Computed values

Q: What does r2SCAN+rVV10 give for a surface W atom (bonded to H and 10 W, and to 2 C of the adsorbate; 0.1 Å above the adsorbate-free surface's top heavy atom) beside reacted SiH2(NEt2)2 (split into C8H21N2Si (on W) and H (on W)) on bare W(110) (coverage 0.67 per nm²) (remark: other products may be lower)?
A: The bonded W–H distance is 2.06 angstrom, the shortest W–W bond length is 2.71 angstrom, the maximum W–W bond length is 3.19 angstrom, the shortest W–C bond length to the adsorbate is 2.48 angstrom and the longest W–C bond length to the adsorbate is 2.58 angstrom.